As in place of one Co atom 0.9 Å below the Co/Si-terminated CoSi(100) surface, As relaxes off the site by BEEF-vdW on rescaled rev-vdW-DF2 geometries (remark: the same calculation in rev-vdW-DF2 missed its lab check on pure metals; the clean slab may be magnetic) => E_f(As_Co) vs. AsH3(g) − 3/2 H2(g) and FM solid Co -0.26 eV
one Cl atom filling a single Nb vacancy 4.1 Å beneath the Si-terminated (10-12) facet of NbSi2, Cl shifts off the site during geometry optimization by r2SCAN+rVV10 on rescaled rev-vdW-DF2 geometries (remark: the same calculation in rev-vdW-DF2 missed its lab check on pure metals) => Cl_Nb defect formation energy with chemical potentials fixed by gas-phase HCl minus ½ H2 for Cl and the elemental solid for Nb 6.06 eV
one Cl-for-Si substitution 2.5 Å deep in tetragonal MoSi2(112) with Si termination by RPBE on rescaled rev-vdW-DF2 geometries (remark: the same calculation in rev-vdW-DF2 missed its lab check on pure metals; metastable, as a structure with a displaced host atom lies lower) => Cl_Si defect formation energy with chemical potentials fixed by gas-phase HCl minus ½ H2 for Cl and the elemental solid for Si 4.18 eV, E_seg (vs. equivalent site 4.4 Å deep, negative when this site is preferred) -0.15 eV
one Sb atom filling a single Mo vacancy 1.5 Å beneath the Si-terminated (110) facet of Mo3Si, Sb shifts off the site during geometry optimization by RPBE on rescaled rev-vdW-DF2 geometries (remark: the same calculation in rev-vdW-DF2 missed its lab check on pure metals) => reaction energy of Sb-for-Mo substitution by SbH3 gas, with 3/2 H2(g) and solid Mo as by-products -0.03 eV, E_seg (vs. equivalent site 4.1 Å deep, negative when this site is preferred) -2.04 eV
Zn in place of one Rh atom in the top plane of the Rh(111) surface by rev-vdW-DF2 (remark: this method missed its lab check on pure metals) => reaction energy ΔE for host + Zn(s) → Zn-substituted host + Rh(s) -1.01 eV, E_seg (vs. equivalent site 4.3 Å deep, negative when this site is preferred) -0.77 eV
substitutional Br at the Si site 1.4 Å below the Si-terminated (011) surface of MnP-type RhSi, axes chosen so that b < a < c by r2SCAN+rVV10 on rescaled rev-vdW-DF2 geometries (remark: the same calculation in rev-vdW-DF2 missed its lab check on pure metals; metastable, as the impurity lies over 1 eV lower away from the site) => Br_Si defect formation energy with chemical potentials fixed by gas-phase HBr minus ½ H2 for Br and the elemental solid for Si 3.23 eV
O in place of one Al atom 5.3 Å below the Al-terminated Al3Ta(110) surface, O relaxes off the site by BEEF-vdW on rescaled rev-vdW-DF2 geometries (remark: the same calculation in rev-vdW-DF2 missed its lab check on pure metals) => substitution energy of O for Al (O referenced to gas-phase H2O minus H2, Al to solid Al) 2.55 eV
one Cl dopant at a first-layer Mo lattice site of the Mo(100) slab, Cl shifts off the site during geometry optimization by r2SCAN+rVV10 on rescaled rev-vdW-DF2 geometries (remark: the same calculation in rev-vdW-DF2 missed its lab check on pure metals; run without spin, though it may be magnetic; metastable, as the impurity lies lower away from the site) => Cl_Mo defect formation energy with chemical potentials fixed by gas-phase HCl minus ½ H2 for Cl and the elemental solid for Mo -1.15 eV, E_seg (vs. equivalent site 4.6 Å deep, negative when this site is preferred) -5.63 eV
Pt(111) slab with a single Ga-for-Pt substitution at 4.6 Å depth by BEEF-vdW on rescaled rev-vdW-DF2 geometries (remark: the same calculation in rev-vdW-DF2 missed its lab check on pure metals) => reaction energy of Ga-for-Pt substitution by GaH3 gas, with 3/2 H2(g) and solid Pt as by-products -3.05 eV
Si-terminated CoSi2(111) slab with Ge substituted at one Si site 1.5 Å below the surface by r2SCAN+rVV10 on rescaled rev-vdW-DF2 geometries (remark: the same calculation in rev-vdW-DF2 missed its lab check on pure metals; the thin clean slab is slightly more stable with its upper planes slid) => reaction energy ΔE for host + Ge(s) → Ge-substituted host + Si(s) 0.77 eV, E_seg (vs. equivalent site 6.1 Å deep, negative when this site is preferred) 0.04 eV
Ti(0001) slab with a single Al-for-Ti substitution at 4.5 Å depth by BEEF-vdW on rescaled rev-vdW-DF2 geometries (remark: the same calculation in rev-vdW-DF2 missed its lab check on pure metals; magnetic, but relaxed without spin) => reaction energy ΔE for host + Al(s) → Al-substituted host + Ti(s) -0.99 eV
Pd(100) slab with a single O-for-Pd substitution at 1.9 Å depth, O shifts off the site during geometry optimization by rev-vdW-DF2 (remark: this method missed its lab check on pure metals; metastable, as the impurity lies over 1 eV lower away from the site) => substitution energy of O for Pd (O referenced to gas-phase H2O minus H2, Pd to solid Pd) 3.35 eV, E_seg (vs. equivalent site 3.9 Å deep, negative when this site is preferred) 0.03 eV
Ru(10-10) slab with a single Sb-for-Ru substitution at 0.7 Å depth, Sb shifts off the site during geometry optimization by RPBE on rescaled rev-vdW-DF2 geometries (remark: the same calculation in rev-vdW-DF2 missed its lab check on pure metals) => reaction energy of Sb-for-Ru substitution by SbH3 gas, with 3/2 H2(g) and solid Ru as by-products -2.45 eV, E_seg (vs. equivalent site 4.6 Å deep, negative when this site is preferred) -2.42 eV
one Mg atom replacing one Si atom 3.1 Å under the Si-terminated (111) face of TiSi2 in the C54 structure, a < b < c setting by rev-vdW-DF2 (remark: this method missed its lab check on pure metals; the clean surface is partly reconstructed) => reaction energy ΔE for host + Mg(s) → Mg-substituted host + Si(s) 1.16 eV, E_seg (vs. equivalent site 4.4 Å deep, negative when this site is preferred) -0.19 eV
Ru_Ni in NiAl(110) (Al/Ni-terminated, site depth 2.1 Å) by RPBE on rescaled rev-vdW-DF2 geometries (remark: the same calculation in rev-vdW-DF2 missed its lab check on pure metals) => Ru-for-Ni substitutional energy E_subst (reference states: pure solid Ru, pure ferromagnetic solid Ni) 0.06 eV, E_seg (vs. equivalent site 4.2 Å deep, negative when this site is preferred) 0.12 eV
I in place of one Si atom 2.7 Å below the Si-terminated IrSi(011) surface, axes b < a < c by r2SCAN+rVV10 on rescaled rev-vdW-DF2 geometries (remark: the same calculation in rev-vdW-DF2 missed its lab check on pure metals; a whole plane shifted sideways, so it may depend on the slab's size) => I_Si defect formation energy with chemical potentials fixed by gas-phase HI minus ½ H2 for I and the elemental solid for Si 4.26 eV
N in place of one Si atom in the top plane of the Si-terminated PtSi(011) surface, axes b < a < c, N relaxes off the site by r2SCAN+rVV10 on rescaled rev-vdW-DF2 geometries (remark: the same calculation in rev-vdW-DF2 missed its lab check on pure metals) => reaction energy of N-for-Si substitution by NH3 gas, with 3/2 H2(g) and solid Si as by-products 3.01 eV
substitutional Ru at the W site 3.1 Å below the Si-terminated (112) surface of tetragonal WSi2 by rev-vdW-DF2 (remark: this method missed its lab check on pure metals) => reaction energy ΔE for host + Ru(s) → Ru-substituted host + W(s) -0.50 eV, E_seg (vs. equivalent site 5.1 Å deep, negative when this site is preferred) -0.16 eV
Ge in place of one Ir atom 0.7 Å below the stepped Ir(211) surface by BEEF-vdW on rescaled rev-vdW-DF2 geometries (remark: the same calculation in rev-vdW-DF2 missed its lab check on pure metals) => reaction energy ΔE for host + Ge(s) → Ge-substituted host + Ir(s) -0.97 eV, E_seg (vs. equivalent site 4.6 Å deep, negative when this site is preferred) -1.53 eV
W in place of one Cu atom 1.0 Å below the Al-terminated θ-CuAl2(001) surface by RPBE on rescaled rev-vdW-DF2 geometries (remark: the same calculation in rev-vdW-DF2 missed its lab check on pure metals) => reaction energy ΔE for host + W(s) → W-substituted host + Cu(s) 1.25 eV, E_seg (vs. equivalent site 3.5 Å deep, negative when this site is preferred) -0.56 eV
Ru in place of one Ta atom in the top plane of the Ta(110) surface by r2SCAN+rVV10 on rescaled rev-vdW-DF2 geometries (remark: the same calculation in rev-vdW-DF2 missed its lab check on pure metals) => reaction energy ΔE for host + Ru(s) → Ru-substituted host + Ta(s) -1.05 eV, E_seg (vs. equivalent site 4.6 Å deep, negative when this site is preferred) 0.23 eV
P in place of one Al atom 2.5 Å below the Al/Sc-terminated Al3Sc(111) surface by RPBE on rescaled rev-vdW-DF2 geometries (remark: the same calculation in rev-vdW-DF2 missed its lab check on pure metals) => reaction energy of P-for-Al substitution by PH3 gas, with 3/2 H2(g) and solid Al as by-products -0.08 eV, E_seg (vs. equivalent site 4.9 Å deep, negative when this site is preferred) -0.26 eV
Br in place of one W atom 3.1 Å below the W(100) surface by BEEF-vdW on rescaled rev-vdW-DF2 geometries (remark: the same calculation in rev-vdW-DF2 missed its lab check on pure metals) => Br_W defect formation energy with chemical potentials fixed by gas-phase HBr minus ½ H2 for Br and the elemental solid for W 5.14 eV
Zn_Si in NiSi(111) (Ni/Si-terminated, site depth 4.9 Å), axes chosen so that b < a < c by r2SCAN+rVV10 on rescaled rev-vdW-DF2 geometries (remark: the same calculation in rev-vdW-DF2 missed its lab check on pure metals) => reaction energy ΔE for host + Zn(s) → Zn-substituted host + Si(s) 0.65 eV